DFT results

| Compound | System | Theory | Remark | Defect level (-1/-2) above EV of 4H-SiC [eV] |
|---|---|---|---|---|
| substitutional B on the C site with added H near the SiO2/4H-SiC{0001} interface | 3.8 Å into the 4H-SiC from interface 1, the Si face, (0001), of 4H-SiC against SiO2 | HSE06 hybrid DFT | one site in one model; a metastable level; the passivant doesn't stay bonded at the defect; this method missed its lab check | 2.27 |